Relaxed structures from a DFT study of Os on Mo's site at the 1/2⟨111⟩ 71° mixed dislocation in Mo (Im-3m)

They can include metastable forms and reference structures, such as a clean host or a free molecule. Learned potentials proposed many of the starting structures, and made any amorphous part.

The defect in the dipole's cell (Mo608Os), relaxed in PBEsol with the first 417 atoms held:
609
Lattice="37.2058 0 -0.4518 1.2365 31.0146 0.4354 0 0 8.1315" pbc="T T T"
Mo 36.503 13.11 -0.17
Mo 25.064 1.937 -0.149
Mo 32.927 1.933 -0.083
Mo 28.993 4.07 -0.117
Mo 36.82 4.25 -0.085
Mo 21.181 4.267 -0.144
Mo 25.13 6.333 -0.12
Mo 32.86 6.316 -0.112
Mo 17.371 6.608 -0.111
Mo 28.992 8.49 -0.117
Mo 36.648 8.634 -0.127
Mo 21.357 8.67 -0.1
Mo 32.789 10.741 -0.128
Mo 25.204 10.775 -0.101
Mo 21.506 13.174 -0.055
Mo 13.905 9.036 0.001
Mo 17.725 11.089 -0.047
Mo 14.124 13.567 0.037
Mo 17.855 15.637 0.018
Mo 10.41 11.468 0.111
Mo 10.399 15.875 0.106
Mo 6.924 9.01 0.228
Mo 6.688 13.537 0.182
Mo 2.95 15.581 0.2
Mo 22.271 30.952 0.219
Mo 3.434 6.584 0.337
Mo 3.089 11.046 0.273
Mo 3.693 2.279 0.429
Mo 7.634 4.643 0.438
Mo 38.205 30.953 0.424
Mo 7.77 0.3 0.521
Mo 15.705 0.194 0.643
Mo 11.747 2.535 0.604
Mo 19.779 2.158 0.719
Mo 15.888 4.507 0.737
Mo 11.963 6.821 0.708
Mo 27.685 1.873 0.775
Mo 35.569 2.031 0.842
Mo 31.592 4.093 0.797
Mo 23.794 4.17 0.767
Mo 27.705 6.286 0.785
Mo 35.445 6.386 0.794
Mo 19.969 6.503 0.786
Mo 31.546 8.502 0.784
Mo 23.896 8.584 0.795
Mo 16.336 8.886 0.841
Mo 27.727 10.72 0.792
Mo 35.31 10.815 0.764
Mo 20.198 10.967 0.831
Mo 16.582 13.432 0.902
Mo 5.072 28.987 0.946
Mo 9.275 9.206 1.041
Mo 12.848 11.391 0.952
Mo 9.16 13.642 1.036
Mo 12.898 15.846 0.98
Mo 16.654 17.957 0.961
Mo 9.136 18.08 1.014
Mo 5.331 20.204 1.024
Mo 12.914 20.298 0.997
Mo 16.745 22.435 0.993
Mo 9.094 22.517 1.004
Mo 5.196 24.632 0.994
Mo 12.935 24.733 1.003
Mo 16.847 26.849 1.021
Mo 9.049 26.926 0.991
Mo 12.955 29.146 1.013
Mo 5.542 11.198 1.137
Mo 5.418 15.718 1.07
Mo 20.862 28.861 1.069
Mo 6.079 6.699 1.244
Mo 1.978 8.735 1.219
Mo 1.771 13.242 1.159
Mo 2.253 4.361 1.279
Mo 2.436 0.066 1.365
Mo 6.379 2.417 1.367
Mo 10.411 0.344 1.469
Mo 10.405 4.759 1.465
Mo 18.37 0.067 1.57
Mo 22.428 2.039 1.639
Mo 14.434 2.425 1.569
Mo 30.302 1.872 1.702
Mo 26.396 4.1 1.68
Mo 34.199 4.157 1.712
Mo 18.549 4.379 1.656
Mo 30.28 6.28 1.691
Mo 22.553 6.41 1.687
Mo 14.726 6.717 1.691
Mo 26.442 8.519 1.693
Mo 34.1 8.553 1.686
Mo 18.83 8.77 1.719
Mo 30.258 10.707 1.687
Mo 22.694 10.862 1.719
Mo 15.277 11.234 1.798
Mo 19.039 13.299 1.776
Mo 11.562 9.219 1.891
Mo 11.65 13.653 1.893
Mo 7.902 15.827 1.942
Mo 15.384 15.757 1.855
Mo 11.649 18.09 1.903
Mo 15.437 20.244 1.889
Mo 7.852 20.278 1.916
Mo 3.993 22.384 1.915
Mo 11.648 22.529 1.905
Mo 7.78 24.703 1.9
Mo 15.511 24.686 1.909
Mo 3.821 26.769 1.873
Mo 11.648 26.949 1.905
Mo 7.714 29.086 1.871
Mo 15.577 29.082 1.937
Mo 7.973 11.368 1.982
Mo 4.231 13.387 2.03
Mo 4.138 17.908 1.959
Mo 0.83 6.478 2.149
Mo 4.482 8.855 2.097
Mo 0.609 10.919 2.105
Mo 1.02 2.149 2.216
Mo 4.919 4.491 2.198
Mo 8.834 6.815 2.218
Mo 35.532 30.827 2.206
Mo 5.109 0.192 2.293
Mo 9.07 2.532 2.331
Mo 13.05 0.301 2.416
Mo 17.114 2.289 2.507
Mo 13.177 4.653 2.495
Mo 36.503 13.11 2.54
Mo 25.064 1.937 2.562
Mo 32.927 1.933 2.628
Mo 28.993 4.07 2.593
Mo 36.82 4.25 2.625
Mo 21.181 4.267 2.567
Mo 25.13 6.333 2.59
Mo 32.86 6.316 2.599
Mo 17.371 6.608 2.6
Mo 28.992 8.49 2.594
Mo 36.648 8.634 2.584
Mo 21.357 8.67 2.61
Mo 32.789 10.741 2.583
Mo 25.204 10.775 2.61
Mo 13.905 9.036 2.712
Mo 17.725 11.089 2.663
Mo 21.506 13.174 2.656
Mo 14.124 13.567 2.748
Mo 17.855 15.637 2.729
Mo 2.414 28.87 2.735
Mo 10.41 11.467 2.822
Mo 10.399 15.875 2.816
Mo 6.629 18.014 2.839
Mo 14.158 18.044 2.789
Mo 2.826 20.1 2.846
Mo 17.947 20.157 2.78
Mo 10.383 20.311 2.812
Mo 6.541 22.465 2.813
Mo 14.199 22.5 2.805
Mo 2.604 24.541 2.802
Mo 18.088 24.609 2.811
Mo 10.36 24.739 2.807
Mo 6.441 26.862 2.786
Mo 14.244 26.919 2.819
Mo 10.339 29.147 2.796
Mo 6.924 9.01 2.939
Mo 6.688 13.537 2.893
Mo 2.95 15.581 2.911
Mo 18.212 28.98 2.86
Mo 22.271 30.952 2.93
Mo 3.434 6.584 3.047
Mo 3.089 11.046 2.983
Mo 3.693 2.279 3.139
Mo 7.634 4.643 3.148
Mo 38.205 30.953 3.135
Mo 7.77 0.3 3.232
Mo 11.747 2.535 3.315
Mo 15.705 0.194 3.353
Mo 19.779 2.158 3.43
Mo 15.888 4.507 3.448
Mo 11.963 6.821 3.419
Mo 27.685 1.873 3.485
Mo 31.592 4.093 3.508
Mo 23.794 4.17 3.477
Mo 27.705 6.286 3.495
Mo 35.445 6.386 3.505
Mo 19.969 6.503 3.497
Mo 31.546 8.502 3.495
Mo 23.896 8.584 3.505
Mo 27.727 10.72 3.502
Mo 35.31 10.815 3.475
Mo 20.198 10.967 3.542
Mo 35.569 2.031 3.553
Mo 16.336 8.886 3.552
Mo 16.582 13.432 3.612
Mo 12.848 11.391 3.662
Mo 9.16 13.642 3.746
Mo 12.898 15.846 3.691
Mo 16.654 17.957 3.672
Mo 9.136 18.08 3.725
Mo 5.331 20.204 3.735
Mo 12.914 20.298 3.707
Mo 16.745 22.435 3.704
Mo 9.094 22.517 3.714
Mo 5.196 24.632 3.704
Mo 12.935 24.733 3.714
Mo 16.847 26.849 3.732
Mo 9.049 26.926 3.701
Mo 5.072 28.987 3.657
Mo 12.955 29.146 3.724
Mo 9.274 9.205 3.752
Mo 5.542 11.198 3.848
Mo 5.418 15.718 3.78
Mo 20.862 28.861 3.78
Mo 1.978 8.735 3.929
Mo 1.771 13.242 3.869
Mo 2.253 4.361 3.99
Mo 6.079 6.699 3.954
Mo 2.436 0.066 4.075
Mo 6.379 2.417 4.078
Mo 10.411 0.344 4.179
Mo 10.405 4.759 4.176
Mo 18.37 0.067 4.28
Mo 22.428 2.039 4.349
Mo 14.434 2.425 4.279
Mo 30.302 1.872 4.413
Mo 26.396 4.1 4.39
Mo 34.199 4.157 4.423
Mo 18.549 4.379 4.367
Mo 30.28 6.28 4.402
Mo 22.553 6.41 4.398
Mo 14.726 6.717 4.402
Mo 26.442 8.519 4.404
Mo 34.1 8.553 4.396
Mo 18.83 8.77 4.429
Mo 30.258 10.707 4.397
Mo 22.694 10.862 4.429
Mo 15.277 11.234 4.509
Mo 19.039 13.299 4.487
Mo 11.562 9.219 4.602
Mo 11.65 13.653 4.603
Mo 15.384 15.757 4.565
Mo 11.649 18.09 4.613
Mo 15.437 20.244 4.6
Mo 7.852 20.278 4.627
Mo 3.993 22.384 4.626
Mo 11.648 22.529 4.616
Mo 7.78 24.703 4.61
Mo 15.511 24.686 4.619
Mo 3.821 26.769 4.584
Mo 11.648 26.949 4.616
Mo 7.714 29.086 4.581
Mo 15.577 29.082 4.647
Mo 7.973 11.368 4.693
Mo 4.231 13.387 4.741
Mo 7.902 15.827 4.653
Mo 4.138 17.908 4.669
Mo 4.482 8.855 4.808
Mo 0.609 10.919 4.816
Mo 1.02 2.149 4.926
Mo 4.919 4.491 4.909
Mo 0.83 6.478 4.86
Mo 8.834 6.815 4.928
Mo 35.532 30.827 4.917
Mo 5.109 0.192 5.004
Mo 9.07 2.532 5.041
Mo 13.05 0.301 5.126
Mo 17.114 2.289 5.218
Mo 13.177 4.653 5.205
Mo 25.064 1.937 5.272
Mo 32.927 1.933 5.338
Mo 28.993 4.07 5.304
Mo 36.82 4.25 5.336
Mo 21.181 4.267 5.277
Mo 25.13 6.333 5.301
Mo 32.86 6.316 5.309
Mo 17.371 6.608 5.31
Mo 28.992 8.49 5.304
Mo 36.648 8.634 5.294
Mo 21.357 8.67 5.321
Mo 32.788 10.741 5.293
Mo 25.204 10.775 5.32
Mo 36.503 13.11 5.251
Mo 13.905 9.036 5.422
Mo 17.725 11.089 5.374
Mo 21.506 13.174 5.366
Mo 17.855 15.637 5.439
Mo 2.414 28.87 5.445
Mo 10.41 11.467 5.532
Mo 14.124 13.567 5.459
Mo 10.399 15.875 5.527
Mo 14.158 18.044 5.5
Mo 17.947 20.157 5.49
Mo 10.383 20.311 5.522
Mo 6.541 22.465 5.524
Mo 14.199 22.5 5.516
Mo 2.604 24.541 5.512
Mo 18.088 24.609 5.522
Mo 10.36 24.739 5.518
Mo 6.441 26.862 5.497
Mo 14.244 26.919 5.529
Mo 10.339 29.147 5.507
Mo 6.924 9.01 5.649
Mo 6.688 13.537 5.603
Mo 2.95 15.581 5.621
Mo 6.629 18.014 5.55
Mo 2.826 20.1 5.556
Mo 18.212 28.98 5.57
Mo 22.271 30.952 5.64
Mo 3.089 11.046 5.694
Mo 3.693 2.279 5.85
Mo 3.434 6.584 5.758
Mo 38.205 30.953 5.845
Mo 7.77 0.3 5.942
Mo 7.634 4.642 5.859
Mo 11.747 2.535 6.025
Mo 15.705 0.194 6.064
Mo 19.779 2.158 6.14
Mo 11.963 6.821 6.129
Mo 27.685 1.873 6.196
Mo 31.592 4.093 6.218
Mo 23.794 4.17 6.188
Mo 15.888 4.507 6.158
Mo 27.705 6.286 6.206
Mo 35.445 6.386 6.215
Mo 19.969 6.503 6.207
Mo 31.546 8.502 6.205
Mo 23.896 8.584 6.216
Mo 27.727 10.72 6.213
Mo 35.31 10.815 6.185
Mo 35.569 2.031 6.263
Mo 16.336 8.886 6.262
Mo 20.198 10.967 6.252
Mo 16.582 13.432 6.323
Mo 12.848 11.39 6.373
Mo 12.898 15.846 6.401
Mo 16.654 17.957 6.382
Mo 9.136 18.08 6.435
Mo 5.331 20.204 6.445
Mo 12.914 20.298 6.418
Mo 16.745 22.435 6.415
Mo 9.094 22.517 6.425
Mo 5.196 24.632 6.415
Mo 12.935 24.733 6.424
Mo 16.847 26.849 6.442
Mo 9.049 26.926 6.412
Mo 5.072 28.987 6.367
Mo 12.955 29.146 6.434
Mo 9.274 9.206 6.463
Mo 9.16 13.642 6.457
Mo 5.418 15.718 6.491
Mo 20.862 28.861 6.49
Mo 1.978 8.735 6.64
Mo 5.542 11.198 6.558
Mo 1.771 13.242 6.58
Mo 2.253 4.361 6.7
Mo 6.079 6.699 6.665
Mo 2.436 0.066 6.786
Mo 6.379 2.417 6.789
Mo 10.411 0.344 6.89
Mo 10.405 4.758 6.887
Mo 18.37 0.067 6.991
Mo 14.434 2.425 6.99
Mo 30.302 1.872 7.124
Mo 22.428 2.039 7.06
Mo 26.396 4.1 7.101
Mo 34.199 4.157 7.134
Mo 18.549 4.379 7.078
Mo 30.28 6.28 7.113
Mo 22.553 6.41 7.109
Mo 14.726 6.717 7.113
Mo 26.442 8.519 7.115
Mo 34.1 8.553 7.107
Mo 18.83 8.77 7.14
Mo 30.258 10.707 7.108
Mo 22.694 10.862 7.14
Mo 15.277 11.234 7.22
Mo 19.039 13.299 7.198
Mo 11.562 9.219 7.313
Mo 11.65 13.653 7.314
Mo 15.384 15.757 7.276
Mo 11.649 18.09 7.324
Mo 15.437 20.244 7.311
Mo 7.852 20.278 7.338
Mo 3.993 22.384 7.337
Mo 11.648 22.529 7.327
Mo 7.78 24.703 7.321
Mo 15.511 24.686 7.33
Mo 3.821 26.769 7.295
Mo 11.648 26.949 7.327
Mo 7.714 29.086 7.292
Mo 7.973 11.368 7.404
Mo 7.902 15.827 7.364
Mo 4.138 17.908 7.38
Mo 15.577 29.082 7.358
Mo 4.482 8.855 7.519
Mo 0.609 10.919 7.527
Mo 4.231 13.387 7.452
Mo 1.02 2.149 7.637
Mo 4.919 4.491 7.62
Mo 0.83 6.478 7.571
Mo 8.834 6.815 7.639
Mo 35.532 30.827 7.627
Mo 5.109 0.192 7.715
Mo 13.05 0.301 7.837
Mo 9.07 2.532 7.752
Mo 17.114 2.289 7.929
Mo 13.177 4.653 7.916
Mo 14.158 18.044 8.211
Mo 17.947 20.157 8.201
Mo 10.383 20.311 8.233
Mo 6.541 22.465 8.235
Mo 14.199 22.5 8.227
Mo 2.604 24.541 8.223
Mo 18.088 24.609 8.233
Mo 10.36 24.739 8.229
Mo 6.441 26.862 8.208
Mo 14.244 26.919 8.24
Mo 2.414 28.87 8.156
Mo 10.339 29.147 8.218
Mo 6.629 18.014 8.261
Mo 2.826 20.1 8.267
Mo 18.212 28.98 8.281
Mo 32.739 15.196 -0.156
Mo 28.992 12.929 -0.115
Mo 25.255 15.257 -0.07
Mo 21.6 17.718 0.01
Mo 25.356 19.779 -0.019
Mo 21.807 22.249 0.067
Mo 25.93 24.29 0.096
Mo 22.096 26.639 0.131
Mo 26.214 28.586 0.224
Mo 30.255 26.256 0.336
Mo 30.23 30.674 0.323
Mo 34.266 28.607 0.425
Mo 34.574 24.325 0.55
Mo 35.09 19.828 0.65
Mo 35.221 15.305 0.717
Mo 31.478 17.384 0.747
Mo 31.336 21.863 0.744
Mo 31.505 12.941 0.773
Mo 23.987 13.061 0.826
Mo 27.743 15.17 0.806
Mo 27.782 19.621 0.833
Mo 20.319 15.508 0.893
Mo 24.055 17.583 0.882
Mo 24.299 22.128 0.936
Mo 20.441 20.051 0.955
Mo 1.454 22.283 1.023
Mo 20.674 24.516 1
Mo 1.184 26.658 0.962
Mo 1.662 17.778 1.082
Mo 28.782 24.181 1.116
Mo 24.764 26.504 1.052
Mo 24.939 30.82 1.147
Mo 28.899 28.477 1.192
Mo 32.872 30.721 1.27
Mo 33.019 26.386 1.362
Mo 36.951 28.742 1.361
Mo 37.547 19.976 1.516
Mo 37.21 24.435 1.453
Mo 37.69 15.439 1.588
Mo 33.948 17.492 1.603
Mo 33.701 22.019 1.559
Mo 26.483 12.974 1.708
Mo 34.011 13.007 1.659
Mo 30.242 15.147 1.68
Mo 26.508 17.436 1.75
Mo 30.223 19.564 1.661
Mo 26.739 21.97 1.749
Mo 22.784 15.379 1.768
Mo 19.134 17.844 1.842
Mo 22.912 19.927 1.831
Mo 19.283 22.349 1.887
Mo 23.277 24.41 1.895
Mo 19.461 26.752 1.931
Mo 27.48 26.35 2.015
Mo 23.532 28.726 1.993
Mo 27.592 30.714 2.087
Mo 31.576 28.49 2.175
Mo 31.823 24.206 2.302
Mo 35.727 26.531 2.304
Mo 36.15 22.167 2.402
Mo 36.406 17.636 2.468
Mo 32.656 19.669 2.509
Mo 28.992 12.929 2.595
Mo 32.738 15.197 2.554
Mo 25.257 15.26 2.641
Mo 28.988 17.37 2.598
Mo 29.061 21.796 2.599
Mo 21.6 17.718 2.72
Mo 25.359 19.779 2.691
Mo 21.808 22.249 2.776
Mo 25.936 24.294 2.804
Mo 22.096 26.639 2.841
Mo 26.216 28.582 2.936
Mo 30.229 30.674 3.034
Mo 30.252 26.263 3.051
Mo 34.266 28.606 3.135
Mo 34.569 24.322 3.258
Mo 35.221 15.305 3.427
Mo 35.089 19.829 3.361
Mo 31.505 12.941 3.484
Mo 23.987 13.061 3.536
Mo 27.742 15.169 3.518
Mo 31.477 17.388 3.455
Mo 27.787 19.623 3.537
Mo 31.342 21.821 3.464
Mo 20.32 15.509 3.604
Mo 24.055 17.582 3.594
Mo 24.307 22.13 3.641
Mo 20.441 20.052 3.666
Mo 1.456 22.283 3.733
Mo 20.674 24.516 3.71
Mo 1.184 26.658 3.672
Mo 1.662 17.778 3.792
Mo 28.715 24.192 3.823
Mo 24.763 26.504 3.763
Mo 28.9 28.476 3.902
Mo 24.939 30.82 3.858
Mo 32.872 30.721 3.98
Mo 33.016 26.381 4.07
Mo 36.951 28.742 4.071
Mo 37.547 19.975 4.225
Mo 37.21 24.435 4.163
Mo 37.69 15.44 4.298
Mo 33.948 17.491 4.313
Mo 33.698 22.018 4.275
Mo 26.484 12.975 4.419
Mo 34.011 13.007 4.369
Mo 30.242 15.146 4.388
Mo 30.221 19.559 4.379
Mo 22.785 15.38 4.479
Mo 26.517 17.452 4.459
Mo 22.912 19.927 4.539
Mo 26.727 21.969 4.475
Mo 19.134 17.844 4.553
Mo 19.283 22.349 4.597
Mo 23.275 24.411 4.604
Mo 19.461 26.752 4.641
Mo 27.488 26.346 4.733
Mo 23.532 28.725 4.703
Mo 27.593 30.713 4.797
Mo 31.575 28.489 4.885
Mo 31.832 24.2 5.012
Mo 35.729 26.531 5.013
Mo 36.153 22.166 5.112
Mo 36.406 17.636 5.178
Mo 32.656 19.665 5.226
Mo 28.992 12.928 5.306
Mo 32.738 15.198 5.264
Mo 28.992 17.367 5.312
Mo 29.051 21.779 5.31
Mo 25.256 15.259 5.352
Mo 21.6 17.718 5.431
Mo 25.357 19.779 5.403
Mo 21.81 22.25 5.486
Mo 25.929 24.299 5.515
Mo 22.097 26.638 5.552
Mo 26.217 28.582 5.647
Mo 30.23 30.674 5.744
Mo 30.25 26.25 5.761
Mo 34.266 28.605 5.845
Mo 34.574 24.323 5.968
Mo 35.221 15.304 6.138
Mo 35.089 19.827 6.071
Mo 31.505 12.941 6.194
Mo 23.987 13.061 6.246
Mo 27.743 15.171 6.226
Mo 31.484 17.374 6.166
Mo 31.325 21.83 6.191
Mo 20.319 15.508 6.314
Mo 24.057 17.583 6.304
Mo 27.786 19.625 6.257
Mo 20.441 20.052 6.376
Mo 24.287 22.129 6.352
Mo 1.455 22.283 6.443
Mo 20.672 24.516 6.421
Mo 1.184 26.658 6.383
Mo 1.663 17.778 6.503
Mo 24.765 26.503 6.474
Mo 28.722 24.148 6.551
Mo 28.901 28.475 6.614
Mo 24.938 30.821 6.568
Mo 32.872 30.72 6.691
Mo 33.022 26.386 6.778
Mo 36.951 28.742 6.782
Mo 37.547 19.975 6.936
Mo 37.21 24.435 6.874
Mo 37.69 15.439 7.009
Mo 33.949 17.491 7.026
Mo 33.699 22.019 6.98
Mo 26.483 12.974 7.129
Mo 34.011 13.007 7.08
Mo 30.242 15.146 7.1
Mo 30.226 19.547 7.084
Mo 22.784 15.38 7.189
Mo 26.515 17.448 7.168
Mo 26.699 21.978 7.177
Mo 19.134 17.844 7.263
Mo 22.909 19.926 7.251
Mo 19.285 22.349 7.308
Mo 23.272 24.412 7.317
Mo 27.49 26.337 7.445
Mo 19.461 26.752 7.352
Mo 23.532 28.726 7.413
Mo 27.593 30.713 7.507
Mo 31.576 28.489 7.595
Mo 31.862 24.219 7.714
Mo 35.729 26.532 7.725
Mo 36.153 22.166 7.823
Mo 36.407 17.636 7.889
Mo 32.654 19.67 7.936
Mo 28.989 17.366 8.023
Os 29.031 21.75 8.019
